K4Nb2S11 (Pca2_1)
functional: HSE06 hybrid DFT
computed least direct gap: 2.28 eV
computed band gap with spin-orbit coupling: 2.27 eV

CmCoH4 (Cmcm)
functional: HSE06 hybrid DFT
computed least direct gap: 1.58 eV
computed band gap with spin-orbit coupling: 1.30 eV

C18H9N5 (P-1)
functional: HSE06 hybrid DFT
computed least direct gap: 2.30 eV
computed band gap with spin-orbit coupling: 2.22 eV

Rb4Mg3Cl10 (I4/mmm)
functional: r2SCAN+rVV10
computed least direct gap: 5.78 eV

Nd2Cu(SO4)2(TeO3)2 (P-1)
functional: HSE06 hybrid DFT
remark: 4f levels left out
computed least direct gap: 4.39 eV
computed band gap with spin-orbit coupling: 4.35 eV

Zn4As2Se (Cmcm)
functional: r2SCAN meta-GGA
computed least direct gap: 0.77 eV

AgBiSF2 (Cmcm)
functional: HSE06 hybrid DFT
computed least direct gap: 3.71 eV
computed band gap with spin-orbit coupling: 2.86 eV
computed least direct gap with spin-orbit coupling: 3.37 eV

Gd6BCl12 (R-3)
functional: HSE06 hybrid DFT
computed least direct gap: 0.59 eV

NbRhGe (F-43m)
functional: HSE06 hybrid DFT
computed least direct gap: 1.71 eV
computed band gap with spin-orbit coupling: 1.33 eV

C12H12N2O5S (P-1)
functional: HSE06 hybrid DFT
computed least direct gap: 2.55 eV
computed band gap with spin-orbit coupling: 2.48 eV

Rb2CrSnCl6 (C2/m)
functional: r2SCAN+U+rVV10
computed least direct gap: 1.04 eV
computed band gap with spin-orbit coupling: 0.98 eV

Rb3CeBr6 (P2_1/c)
functional: r2SCAN+U
computed least direct gap: 2.15 eV

FeIn2Te3Se (P1)
functional: HSE06 hybrid DFT
computed least direct gap: 1.87 eV
computed band gap with spin-orbit coupling: 1.72 eV

K2Li2PaS4 (C2/m)
functional: HSE06 hybrid DFT
computed least direct gap: 2.21 eV

La2SiO4I2 (P-1)
functional: r2SCAN+rVV10
computed least direct gap: 3.66 eV
computed band gap with spin-orbit coupling: 3.45 eV

NbVO5 (Pnma)
functional: GW (G0W0 from r2SCAN)
computed least direct gap: 3.54 eV
quasiparticle weight at valence top: 0.71
quasiparticle weight at conduction bottom: 0.75
computed band gap with spin-orbit coupling: 3.50 eV
computed least direct gap with spin-orbit coupling: 3.54 eV

KAl(SO4)2 (C2/m)
functional: HSE06 hybrid DFT
computed least direct gap: 7.93 eV
computed band gap with spin-orbit coupling: 7.85 eV

zinc-blende GeSi (F-43m)
functional: GW (G0W0 from r2SCAN)
computed least direct gap: 2.61 eV
quasiparticle weight at valence top: 0.78
quasiparticle weight at conduction bottom: 0.79
computed band gap with spin-orbit coupling: 1.19 eV
computed least direct gap with spin-orbit coupling: 2.56 eV
observed: Si0.5Ge0.5 (alloy, amorphous): optical gap = 1.45 eV (film, hydrogenated a-Si,Ge:H, about 50 at.% Ge, glow discharge, Tauc plot)

BiIrSe (P213)
functional: HSE06 hybrid DFT
computed least direct gap: 1.61 eV
computed band gap with spin-orbit coupling: 1.01 eV
computed least direct gap with spin-orbit coupling: 1.41 eV

Ac2AgUS6 (R3)
functional: HSE06 hybrid DFT
computed least direct gap: 2.35 eV

Sr4AsPCl2 (P2/m)
functional: HSE06 hybrid DFT
computed least direct gap: 2.02 eV
computed band gap with spin-orbit coupling: 1.99 eV

Rb2NaBi (P6_3/mmc)
functional: r2SCAN+rVV10
computed least direct gap: 0.29 eV
computed band gap with spin-orbit coupling: 0.00 eV

NaAg2CeBr6 (R3)
functional: HSE06 hybrid DFT
computed least direct gap: 3.54 eV

Tl3CdPu2S6 (C2/m)
functional: r2SCAN+rVV10
computed least direct gap: 0.12 eV
computed band gap with spin-orbit coupling: 0.07 eV

Cu2CdO3 (Pmmn)
functional: HSE06 hybrid DFT
computed least direct gap: 2.95 eV

KPbPuCl6 (P4_2nm)
functional: HSE06 hybrid DFT
computed least direct gap: 3.54 eV

Cs2AgTaS4 (Fddd)
functional: HSE06 hybrid DFT
computed least direct gap: 3.64 eV
computed band gap with spin-orbit coupling: 3.47 eV
computed least direct gap with spin-orbit coupling: 3.62 eV

Rb2CaCd2S4 (C2/m)
functional: HSE06 hybrid DFT
computed least direct gap: 2.83 eV
computed band gap with spin-orbit coupling: 2.82 eV

ScPaI6 (C2/m)
functional: r2SCAN+rVV10
computed least direct gap: 0.43 eV
computed band gap with spin-orbit coupling: 0.45 eV

K2InCl3 (Pmmn)
functional: HSE06 hybrid DFT
computed least direct gap: 3.83 eV
computed band gap with spin-orbit coupling: 3.79 eV

C10H22MnN4O16P4 (P-1)
functional: HSE06 hybrid DFT
computed least direct gap: 4.78 eV

CsCuTeBr6 (C2)
functional: HSE06 hybrid DFT
computed least direct gap: 2.26 eV
computed band gap with spin-orbit coupling: 1.95 eV
computed least direct gap with spin-orbit coupling: 2.00 eV